Calculations on In2HfO5 in P-1 with r²SCAN yield a ΔHf of -2.52 eV per atom. Calculations on Mg2TeSe in Pna21, orthorhombic with HSE yield a ΔHf of -1.22 eV per atom. Calculations on ScMoO3 in P-1, triclinic with r²SCAN yield a ΔHf of -2.76 eV per atom. Calculations on SnIr2O6 in Cmmm, orthorhombic with r2SCAN+rVV10 yield a ΔHf of -1.26 eV per atom.